| formula | space group | functional | remark | E_mix (ref. PtAlO4 and NiAlO4, both Pmmm) [meV atom⁻¹] |
|---|---|---|---|---|
| orthorhombic NiPtAl2O8 | Pmmm, orthorhombic | r2SCAN | doubtful: the cell and its end members may not have kept one structure | -7.486 |